Simulation summary

monoclinic VH2P3O10 (P2_1/c) / r2SCAN+U / n-type DOS effective mass: 15 mₑ / NC (300 K): 1.5e+21 per cm³ / ΔE to next CB (same spin): 0.00 eV / energy separation to the opposite-spin conduction band minimum: 1.28 eV / valence-band hole effective mass: 16 mₑ / mdh*: 8.3 mₑ
C5H10N2O8Zn (P-1) / r2SCAN+rVV10 / n-type DOS effective mass: 5.1 mₑ / NC (300 K): 2.9e+20 per cm³ / energy of the next conduction band above the lowest one: 0.24 eV / valence-band hole effective mass: 18 mₑ / mdh*: 11 mₑ / effective DOS Nv (T = 300 K): 9.1e+20 per cm³
RbGd2CuS4 (Cmcm) / r²SCAN / n-type DOS effective mass: 1.1 mₑ / NC (300 K): 2.7e+19 per cm³ / ΔE to next CB (same spin): 0.00 eV / valence-band hole effective mass: 1.5 mₑ / mdh*: 1.9 mₑ / effective DOS Nv (T = 300 K): 6.8e+19 per cm³
monoclinic Sc2I2Br (C2/m) / r2SCAN+rVV10 / n-type DOS effective mass: 2.6 mₑ / NC (300 K): 1e+20 per cm³ / energy of the next conduction band above the lowest one: 0.20 eV / valence-band hole effective mass: 3.5 mₑ / mdh*: 3.2 mₑ / effective DOS Nv (T = 300 K): 1.4e+20 per cm³
triclinic C11H9Cl2N3O4 (P-1) / r2SCAN+rVV10 / n-type DOS effective mass: 6.9 mₑ / NC (300 K): 4.6e+20 per cm³ / energy of the next conduction band above the lowest one: 0.52 eV / valence-band hole effective mass: 7.6 mₑ / mdh*: 7.1 mₑ / effective DOS Nv (T = 300 K): 4.8e+20 per cm³
trigonal cerium copper phosphide CeCu2P2 (P-3m1) / r²SCAN / n-type DOS effective mass: 5.4 mₑ / NC (300 K): 3.2e+20 per cm³ / energy of the next conduction band above the lowest one: 0.15 eV / valence-band hole effective mass: 1.2 mₑ / mdh*: 3.3 mₑ / effective DOS Nv (T = 300 K): 1.5e+20 per cm³
Fr6PoO6 (R-3) / r2SCAN+rVV10 / n-type DOS effective mass: 0.35 mₑ / NC (300 K): 5.1e+18 per cm³ / energy of the next conduction band above the lowest one: 1.75 eV / valence-band hole effective mass: 7.2 mₑ / mdh*: 11 mₑ / effective DOS Nv (T = 300 K): 9e+20 per cm³
hexagonal Nd3CuGeSe7 (P6_3) / r2SCAN+rVV10 / n-type DOS effective mass: 1.0 mₑ / NC (300 K): 2.6e+19 per cm³ / energy of the next conduction band above the lowest one: 0.39 eV / valence-band hole effective mass: 1.0 mₑ / mdh*: 1.9 mₑ / effective DOS Nv (T = 300 K): 6.4e+19 per cm³